| formula | symmetry | measured | theory | shear modulus [GPa] | Young's modulus [GPa] |
|---|---|---|---|---|---|
| rhombohedral RbRhS$_2$ | R$\bar{3}$m, rhombohedral | - | r²SCAN+rVV10 | 41 | 104 |
| trigonal Ba$_5$W$_4$O$_{15}$ | P$\bar{3}$m1, trigonal | - | r²SCAN | 72 | 185 |
| orthorhombic SrIn$_2$S$_4$ | Cccm, orthorhombic | - | r²SCAN+rVV10 | 22 | 56 |
| BC8 Sn | - | Sn (β, I41/amd): shear modulus = 18.4 GPa (293 K), Young's modulus = 54 GPa | GGA-PBEsol | 14 | 38 |
| monoclinic Be$_2$Ga$_2$Al$_4$O$_{11}$ | C2/c, monoclinic | - | r²SCAN | 135 | 338 |
| trigonal Zr$_2$Rh$_2$N | P$\bar{3}$m1, trigonal | - | r²SCAN | 64 | 173 |
| hexagonal Sc$_3$Ta$_2$Pb$_2$B$_8$ | P$\bar{6}$m2, hexagonal | - | r²SCAN | 109 | 260 |
| FeSi-type MnSi | - | - | r²SCAN | 107 | 269 |
| cubic RhInSb | F$\bar{4}$3m, cubic | - | r²SCAN | 29 | 80.1 |
| orthorhombic NiCrO$_4$ | Cmcm, orthorhombic | - | r²SCAN+U | 54 | 133 |
| Ca2PdC6 | P-6m2 | - | r²SCAN | 64 | 159 |
| Nb3V5O20 | P4 | - | r²SCAN | 43 | 96 |
| cubic Co$_3$NiSi$_8$ | Pm$\bar{3}$m, cubic | - | r²SCAN | 85 | 223 |
| rhombohedral HfV$_4$O$_{12}$ | R$\bar{3}$, rhombohedral | - | r²SCAN | 25 | 61 |
| orthorhombic Mn$_3$PtB$_4$ | Pmmm, orthorhombic | - | r²SCAN | 132 | 322 |
| W2NiPt3 | Pmmn | - | r²SCAN | 129 | 338 |
| orthorhombic Hg$_4$Cd$_5$Se$_4$S$_5$ | C222, orthorhombic | - | r²SCAN+rVV10 | 14 | 39 |
| monoclinic InSn$_2$Te$_2$Br | P2$_1$/m, monoclinic | - | r²SCAN+rVV10 | 14 | 35 |
| monoclinic Rh$_2$SnAs | P2$_1$/m, monoclinic | - | r²SCAN+rVV10 | 73 | 192 |
| monoclinic Na$_2$Ho$_2$SnGe$_3$Te$_8$ | Pm, monoclinic | - | r²SCAN+rVV10 | 20 | 48 |
| rhombohedral CeTb$_3$Se$_6$ | R3, rhombohedral | - | r²SCAN | 21 | 57 |
| orthorhombic CsLi$_2$I$_3$ | Cmcm, orthorhombic | - | r²SCAN+rVV10 | 8 | 21 |
| Cr7C5 | Cmcm | - | r²SCAN | 131 | 320 |
| triclinic BiSc$_4$Ti$_3$NbO$_{16}$ | P$\bar{1}$, triclinic | - | r²SCAN | 53 | 142 |